HSE06 at r2SCAN's lattice run on monoclinic HfO2 [P21/c], P on Hf's site, charge +1, C1 symmetry, local vibrational mode: the 2nd highest of 4 (remark: its lab check passed, but had no case like this) finished: harmonic vibrational frequency = 1025 cm^-1
r2SCAN run on diamond cubic silicon, defect pair of a C substitutional and a Ga substitutional (C_Si–Ga_Si), charge -1, C3v symmetry, local vibrational mode: the highest of 2, 2-fold degenerate finished: harmonic vibrational frequency = 644 cm^-1, harmonic frequency calculated in the 64-atom host supercell with one k-point = 637 cm^-1, harmonic wavenumber ν̃ with the defect's carbon-12 atom replaced by carbon-13 = 623 cm^-1
rev-vdW-DF2 run on α-cristobalite SiO2(101) with a single-silanol density of 4.9 nm⁻², band of the bend of OH bonded to Si (the lower in wavenumber of 2 such; one mode per cell) at the reacting site after the step O-H* + SiH3(NiPr2) → O-SiH3* + HNiPr2, in-plane cell area of 1.6 nm² (remark: such values missed their lab check in r2SCAN+rVV10; the product may have lower forms; less sure, as it couples to atoms that were held) finished: harmonic frequency = 856 cm^-1
r2SCAN+rVV10 run on β-Si3N4(0001) with surface densities of 6.0 nm⁻² for NH2 and 6.0 nm⁻² for NH, band of the rock of NH2 bonded to Hf and Si (one mode per cell) at the reacting site after the step N-HfCl3* + NH3 → N-HfCl2(NH2)* + HCl (earlier: HfCl4 binds at N-H and loses Cl as HCl), in-plane cell area of 1.5 nm² (remark: such values missed their lab check in r2SCAN+rVV10; the product may have lower forms; less sure, as it couples to atoms that were held) finished: harmonic frequency = 838 cm^-1